crystal & symmetry & functional & remark & result \\
\hline
V$_2$AlC(0001)/GaF$_3$(0001) junction & - & r2SCAN+rVV10 & - & d$_{min}$ (film–substrate) 2.05 angstrom; interfacial dipole -1.92 eV \\
Ir$_2$Si & P$\bar{6}$2m & DFT (r2SCAN) & - & volume 13.9 Å³ per atom \\
Fm-3m NaCl(110) on Pnma LaAsTe(001) & - & r2SCAN+rVV10 & - & work of separation W$_{sep}$ 0.548 J/m2; d$_{min}$ (film–substrate) 2.89 angstrom; interfacial dipole -0.732 eV \\
F-43m AlSb(111)B on R-3m KErTe2(0001), fit 2 & - & r2SCAN+rVV10 with HSE06 band edges & 4f levels left out & valence band offset of AlSb with respect to KErTe$_2$ -0.145 eV; conduction band offset of AlSb with respect to KErTe$_2$ -0.238 eV \\
CaF$_2$(111) deposited on ZrCl$_2$(0001), fit 2 & - & r2SCAN+rVV10 with HSE06 band edges & - & valence band offset of CaF$_2$ with respect to ZrCl$_2$ -5.08 eV; conduction band offset of CaF$_2$ with respect to ZrCl$_2$ 3.05 eV \\
Al(100)/LiH(100) junction & - & r2SCAN+rVV10 & - & d$_{min}$ (film–substrate) 2.49 angstrom; interfacial dipole 1.23 eV \\
FeCo(110) contact to BAs(110) & - & r2SCAN+rVV10 with HSE06 band edges & this method failed a lab check: a barrier's change between two metals on one substrate & Schottky barrier Φ$_n$ 1.22 eV; Schottky barrier Φ$_p$ 0.534 eV \\
NbW$_9$ & P4/mmm & DFT (r2SCAN) & - & shear modulus μ 146 GPa; modulus of elasticity 378 GPa \\
MgBr$_2$(0001) deposited on trigonal La$_2$O$_3$(0001) & - & r2SCAN+rVV10 with HSE06 band edges & - & valence band offset of MgBr$_2$ with respect to La$_2$O$_3$ -2.03 eV; conduction band offset of MgBr$_2$ with respect to La$_2$O$_3$ -1.85 eV \\
cubic ZnS(110)/CoF$_2$(100) junction & - & r2SCAN+rVV10 & - & work of separation W$_{sep}$ 0.710 J/m2; d$_{min}$ (film–substrate) 1.92 angstrom; interfacial dipole -0.264 eV \\
RbF(100) deposited on tetragonal PbTiO$_3$(100) & - & r2SCAN+rVV10 with HSE06 band edges & - & valence band offset of RbF with respect to PbTiO$_3$ -3.64 eV; conduction band offset of RbF with respect to PbTiO$_3$ 1.24 eV \\
P42/nmc ZrO2(001) on Fm-3m LiCl(100) & - & r2SCAN+rVV10 & - & work of separation W$_{sep}$ 1.10 J/m2; d$_{min}$ (film–substrate) 1.89 angstrom; interfacial dipole 0.755 eV \\